DFT results

Q: What does DFT-r2SCAN give for interstitial H near the interface of monoclinic HfO2(001) on amorphous SiO2 (0.5 Å into the amorphous SiO2 from interface 1, bonded to 1 O at charge +1, bonded to 2 Hf at charge -1) (remark: one site in one model; shallow levels aren't counted; its depth differs with its charge)?
A: The stable charge with the Fermi level at the VBM of monoclinic HfO2 is 1 e and the stable charge with the Fermi level at the CBM of monoclinic HfO2 is -1 e.